Relaxed structures from a DFT study of an ordered monolayer of the amine C12H27N (R-NH2 → RNH2*, R = dodecyl) on bare β-Ga2O3(010)

They can include metastable forms, forms that only their symmetry keeps from distorting, and reference structures, such as a clean host or a free molecule. Many lattices were held, and may come from another functional. Learned potentials proposed many of the starting structures, and made any amorphous part.

A slab (12 C, 24 Ga, 27 H, 1 N and 36 O atoms), relaxed in rev-vdW-DF2 with the first 20 atoms held:
100
Lattice="2.8843 11.8541 0 -5.7975 0 0 0 0 42" pbc="T T F"
O -4.342 0.069 1.014
O -4.298 3.641 1.036
O -1.664 3.983 1
O -1.263 7.878 1
O 1.372 8.219 1.035
O 1.416 11.791 1.014
Ga -4.383 1.8 1.404
Ga -0.049 4.481 1.366
Ga -2.877 7.38 1.366
Ga 1.456 10.06 1.404
Ga -1.458 0.983 2.488
Ga -2.792 4.064 2.471
Ga -0.135 7.796 2.471
Ga -1.469 10.877 2.488
O 0.099 5.854 2.574
O -3.025 6.006 2.574
O 0.068 2.008 2.723
O -2.979 2.07 2.684
O 0.053 9.79 2.684
O -2.995 9.852 2.723
O -1.521 0.022 4.116
O -1.613 4.062 4.109
O -1.283 7.779 4.098
O -1.434 11.845 4.135
Ga -4.471 1.903 4.234
O -4.213 3.885 4.152
Ga 0.015 4.921 4.226
Ga -2.903 6.913 4.236
O 1.337 7.969 4.166
Ga 1.552 9.957 4.291
Ga -2.773 4.029 5.643
Ga -0.092 7.84 5.619
Ga -1.478 0.977 5.671
O 0.099 1.963 5.716
O -3.04 2.068 5.736
O 0.125 9.822 5.7
Ga -1.434 10.832 5.699
O -2.922 5.925 5.796
O 0.055 5.892 5.783
O -3.099 10.068 5.818
O -1.36 7.938 7.107
Ga -4.497 1.883 7.219
O -4.193 3.879 7.247
O 1.371 8.028 7.176
O -4.18 0 7.263
O -1.48 3.807 7.288
O -1.499 0.256 7.393
Ga 0.03 4.968 7.423
Ga -2.901 6.965 7.396
Ga 1.63 10.064 7.491
Ga -1.289 1.825 8.438
Ga -0.056 7.813 8.475
Ga -2.867 4.208 8.646
O 0.112 9.653 8.834
Ga -1.385 10.782 8.816
O 0.421 2.006 8.864
O -2.896 5.969 8.931
O 0.019 6.045 8.897
O -2.949 9.919 8.857
O -2.693 2.506 9.361
H -3.473 1.009 10.042
N -3.979 0.159 10.382
H -4.907 0.553 10.595
H -2.89 10.176 11.049
H 1.023 8.679 11.259
H 0.266 10.682 11.289
H -2.84 5.381 11.419
H -0.931 7.032 11.356
H -4.802 3.782 11.468
H -1.722 8.968 11.552
C -0.454 11.449 11.614
H 0.218 5.766 11.723
H -3.656 7.392 11.674
H -3.692 2.461 11.789
H -1.702 4.077 11.782
C -2.365 9.782 11.937
H -2.775 0.402 12.114
C 1.499 8.172 12.122
C -0.433 6.518 12.202
C -4.324 3.214 12.288
C -2.355 4.838 12.253
H -0.27 1.903 12.524
C -1.492 10.862 12.57
C -3.422 9.185 12.864
H -2.132 11.679 12.949
C -1.497 5.823 13.049
C 0.424 7.512 12.984
C 0.399 2.535 13.135
C -3.421 4.142 13.099
H 1.743 9.997 13.277
H -0.225 8.288 13.435
H -0.955 10.462 13.448
H -2.156 6.583 13.512
H -0.234 3.28 13.643
H -4.042 4.905 13.606
H -2.943 8.702 13.737
H 0.904 6.994 13.837
H -4.949 1.9 13.917
H -2.933 3.563 13.908
H -1.01 5.298 13.893

A slab (12 C, 24 Ga, 27 H, 1 N and 36 O atoms), relaxed in rev-vdW-DF2 with the first 20 atoms held:
100
Lattice="2.8843 11.8541 0 -5.7975 0 0 0 0 42" pbc="T T F"
O -4.342 0.069 1.014
O -4.298 3.641 1.036
O -1.664 3.983 1
O -1.263 7.878 1
O 1.372 8.219 1.035
O 1.416 11.791 1.014
Ga -4.383 1.8 1.404
Ga -0.049 4.481 1.366
Ga -2.877 7.38 1.366
Ga 1.456 10.06 1.404
Ga -1.458 0.983 2.488
Ga -2.792 4.064 2.471
Ga -0.135 7.796 2.471
Ga -1.469 10.877 2.488
O 0.099 5.854 2.574
O -3.025 6.006 2.574
O 0.068 2.008 2.723
O -2.979 2.07 2.684
O 0.053 9.79 2.684
O -2.995 9.852 2.723
O -1.496 0.015 4.133
O -1.64 4.078 4.094
O -1.315 7.803 4.107
O -1.408 11.834 4.122
O -4.261 3.889 4.162
Ga -0.021 4.946 4.236
Ga -2.943 6.943 4.223
O 1.285 7.979 4.151
Ga 1.547 9.958 4.238
Ga -4.478 1.899 4.287
Ga -2.834 4.024 5.612
Ga -0.157 7.836 5.643
Ga -1.495 1.023 5.697
O -3.054 2.037 5.704
O 0.118 9.798 5.741
O -3.025 9.903 5.723
Ga -1.445 10.881 5.684
O 0.166 1.797 5.81
O -0.001 5.938 5.792
O -2.981 5.969 5.776
O -1.568 3.928 7.101
O -4.295 3.845 7.164
O 1.278 7.984 7.245
Ga 1.585 9.97 7.236
O -1.625 0.004 7.269
O -1.436 8.043 7.275
Ga -0.028 4.902 7.394
Ga -2.947 6.897 7.414
O -1.429 11.622 7.405
Ga -4.56 1.82 7.473
Ga -2.872 4.057 8.467
Ga -1.602 10.084 8.496
Ga -0.061 7.657 8.634
Ga -1.541 1.117 8.786
O 0.01 2.002 8.828
O -3.052 2.218 8.828
O -2.934 5.822 8.891
O -0.021 5.896 8.93
O -3.32 9.853 8.877
O -0.184 9.359 9.353
H 1.262 10.834 10.133
N 1.212 11.826 10.445
H -5.411 0.111 10.724
H -2.56 0.12 10.943
H -1.037 2.364 11.029
H -4.32 2.027 11.071
H 0.363 4.25 11.131
H -2.919 4.103 11.22
H -3.996 6.355 11.195
C -0.512 0.293 11.335
H -1.517 6.312 11.341
H -2.427 8.608 11.547
C -0.524 1.752 11.791
C -4.913 2.327 11.955
C 0.882 3.853 12.025
C -3.514 4.455 12.09
C -3.511 5.981 12.115
H 0.005 8.494 12.142
C -2.108 6.57 12.241
H 2.388 11.443 12.181
C -2.105 8.083 12.469
H -0.913 10.742 12.559
H -1.105 1.864 12.724
H -4.425 1.903 12.854
H 0.297 4.194 12.902
C -0.75 8.609 12.943
H -2.981 4.069 12.983
H -4.128 6.322 12.97
H -1.597 6.088 13.098
H -2.863 8.324 13.242
C -0.779 10.059 13.424
H 1.365 10.299 13.576
H -0.406 7.972 13.781
H -2.607 0.756 13.896
H -1.667 10.214 14.069
C 0.472 10.457 14.208
C -2.454 0.041 14.721
H 0.589 9.764 15.061
H -1.523 0.321 15.239
H -3.288 0.181 15.429

A slab (12 C, 24 Ga, 27 H, 1 N and 36 O atoms), relaxed in rev-vdW-DF2 with the first 20 atoms held:
100
Lattice="2.8843 11.8541 0 -5.7975 0 0 0 0 42" pbc="T T F"
O -4.342 0.069 1.014
O -4.298 3.641 1.036
O -1.664 3.983 1
O -1.263 7.878 1
O 1.372 8.219 1.035
O 1.416 11.791 1.014
Ga -4.383 1.8 1.404
Ga -0.049 4.481 1.366
Ga -2.877 7.38 1.366
Ga 1.456 10.06 1.404
Ga -1.458 0.983 2.488
Ga -2.792 4.064 2.471
Ga -0.135 7.796 2.471
Ga -1.469 10.877 2.488
O 0.099 5.854 2.574
O -3.025 6.006 2.574
O 0.068 2.008 2.723
O -2.979 2.07 2.684
O 0.053 9.79 2.684
O -2.995 9.852 2.723
O -1.519 0.028 4.125
O -1.609 4.065 4.112
O -1.28 7.771 4.096
O -1.435 11.849 4.129
Ga -4.468 1.906 4.229
O -4.208 3.888 4.153
Ga 0.02 4.924 4.228
Ga -2.9 6.908 4.236
O 1.345 7.968 4.169
Ga 1.55 9.961 4.295
Ga -0.086 7.842 5.613
Ga -1.475 0.979 5.688
O 0.101 1.971 5.711
O -3.036 2.071 5.733
Ga -2.762 4.026 5.65
O 0.117 9.812 5.675
Ga -1.43 10.826 5.684
O -2.915 5.919 5.798
O 0.064 5.893 5.79
O -3.106 10.089 5.835
O -1.362 7.945 7.101
O -4.163 0.003 7.237
Ga -4.493 1.882 7.202
O 1.395 8.04 7.181
O -1.46 3.8 7.302
O -4.175 3.878 7.261
O -1.491 0.281 7.42
Ga 0.046 4.97 7.433
Ga -2.893 6.952 7.396
Ga 1.665 10.077 7.524
Ga -1.249 1.836 8.488
Ga -0.049 7.825 8.455
Ga -2.847 4.205 8.664
O 0.126 9.664 8.789
Ga -1.354 10.821 8.803
O 0.479 1.976 8.872
O -2.893 5.967 8.936
O 0.019 6.063 8.899
O -2.938 9.993 8.921
O -2.624 2.544 9.443
H -3.451 1.046 10.061
N -3.81 0.118 10.391
H -4.711 0.361 10.824
H -2.098 9.628 10.923
H 0.71 10.716 10.867
H 1.913 8.037 11.192
C -0.011 11.352 11.408
H 0.038 6.204 11.473
H -0.827 8.563 11.548
H -2.746 6.828 11.768
C -1.557 9.343 11.842
H -2.343 0.308 11.909
H -1.883 4.47 11.943
C -3.42 7.635 12.114
H 1.19 5.074 12.17
C 0.501 5.901 12.431
C -0.809 10.543 12.429
H -3.706 2.697 12.535
H -0.72 3.359 12.679
C -2.603 8.743 12.782
C -1.393 4.21 12.902
H -1.534 11.223 12.921
C 1.301 7.059 13.031
H -3.289 9.551 13.112
H -0.119 10.213 13.227
H 0.602 7.868 13.324
H -2.539 1.694 13.414
C -0.571 5.398 13.399
C -3.244 2.538 13.529
H -1.258 6.232 13.639
H -2.123 8.359 13.703
C -2.449 3.781 13.924
H -4.026 6.722 13.976
H -3.148 4.62 14.096
H -4.889 1.277 14.254
H -0.09 5.126 14.36
C -4.314 2.167 14.557
H -5.03 2.993 14.696
H -1.955 3.594 14.898
H -3.86 1.952 15.538
